orthorhombic Ca-Ag-Al-Ga compound Ca2Ag2Al5Ga in Amm2, #38 by v2-sregTM -> mean density of states in a window of roughly ±0.4 eV centred on EF 0.344 states/eV per atom
orthorhombic barium copper fluoride Ba2CuF6 in Cmce, #64, neutral F vacancy (V_F) (12-fold site), 36-atom cell by r2SCAN+D3(BJ)-ATM -> total spin moment per cell 3 μB, highest spin magnetic moment among all atomic sites 0.633 μB
tetragonal barium gold silicide BaAu3Si in I4mm, #107 by DFT-HSE06 -> mean density of states in a window of roughly ±0.4 eV centred on EF 0.342 states/eV per atom
monoclinic Hf-Pt-Ga compound Hf2PtGa2 in C2/m, #12, Y-on-Hf substitution (Y_Hf) (10-fold site), 1 in 12 by DFT-r2SCAN -> substitutional energy -0.17 eV
K2SnBr4 in C2/m, (001) surface, 15.7 Å film by DFT-HSE06 -> E_vac − E_VBM 5.78 eV
hexagonal calcium ruthenium trioxide (CaRuO3) in P6_322, #182 by DFT-PBEsol -> mean density of states in a window of roughly ±0.4 eV centred on EF 0.572 states/eV per atom
monoclinic strontium hafnium lead oxide Sr2HfPbO6 in P2_1/c, #14 by DFT-PBEsol -> ΔHf -2.61 eV atom⁻¹
monoclinic cadmium tin selenide Cd4SnSe5 in C2/m, #12, Bi-on-Cd substitution (Bi_Cd) (site 1 of 2), 1 in 12 by DFT-r2SCAN -> mean density of states in a window of roughly ±0.4 eV centred on EF 0.090 states/eV per atom
triclinic SbTeS in P-1, #2 by DFT-PBEsol -> Voigt–Reuss–Hill shear modulus 12.15 GPa, modulus of elasticity (Hill average) 31.07 GPa, Poisson's ratio (Voigt–Reuss–Hill average) 0.279, polycrystalline longitudinal sound velocity 2.665 km/s, polycrystalline transverse sound velocity 1.475 km/s, Debye temperature from elastic wave velocities 161.3 K
rhombohedral SrCaPI in R3m, #160, La-on-Ca substitution (La_Ca), 1 in 7 by DFT-PBEsol (remark: doubtful) -> total spin moment per cell 0.162 μB, highest spin magnetic moment among all atomic sites 0.014 μB
tetragonal Ta-Cu compound TaCu5 in P4/mmm, #123 by DFT-r2SCAN -> mean density of states in a window of roughly ±0.2 eV centred on EF 0.488 states/eV per atom
triclinic Ca-Cu-Ga compound Ca3Cu8Ga3 in P-1, #2 by DFT-HSE06 -> mean density of states in a window of roughly ±0.4 eV centred on EF 0.331 states/eV per atom